Calculated properties

With DFT-HSE06, we obtain for the (0001) surface of Ba8Sr6Ir (space group R-3) (14.1 Å film) an electron work function of 2.42 eV.
Calculations on the (1 1 0) facet of AlCu₂Ta (space group P4/mmm) (film 6.1 angstroms in thickness) with TM yield an electron work function of 4.44 eV.
Calculations on the (1 1 0) facet of Zn₃AuCa (space group Cmcm) (film 20.5 angstroms in thickness) with DFT (LDA) yield an electron work function of 3.64 eV.
With DFT-PBEsol, we obtain for the (112̄0) facet of Zr₄GeC₂As (space group P6̄m2) (film 5.0 angstroms in thickness) an electron work function of 3.52 eV.